{"compound": "AsS₃Sb", "space_group": "Pnma, #62", "system": "(103) surface plane", "method": "r2SCAN+rVV10", "γ_surf [J/m²]": 0.2}
{"compound": "Pd2GaAs", "space_group": "Pmn21", "system": "(100) surface", "method": "r²SCAN", "γ_surf [J/m²]": 1.1}